PbI$_2$, free-standing 2D crystal / rSCAN (remark: doubtful: it includes the strain energy of another functional's geometry) / ΔH$_f$ -0.91 eV/atom
orthorhombic TiNbSi$_2$ (Immm, No. 71) / PBEsol / ΔH$_f$ -0.54 eV/atom
trigonal In$_3$B$_5$N$_8$ (P3m1, No. 156) / r2SCAN (remark: doubtful: it includes the strain energy of another functional's geometry) / ΔH$_f$ 0.15 eV/atom
orthorhombic TaMoCN (Pmm2, No. 25) / SevenNet-0 (machine-learned potential) / ΔH$_f$ -0.38 eV/atom
MnFeNi6 (P4/mmm) / PBEsol (remark: doubtful: it includes the strain energy of another functional's geometry) / ΔH$_f$ -0.07 eV/atom
tetragonal CdZn$_3$O$_4$ (P-4m2, No. 115) / PBEsol / ΔH$_f$ -1.35 eV/atom
rhombohedral Ti$_2$ZrTa$_2$Si$_5$ (R3m, No. 160) / PBE / ΔH$_f$ -0.34 eV/atom
tetragonal SnGeSi$_{14}$ (P-4m2, No. 115) / PBE / ΔH$_f$ 0.05 eV/atom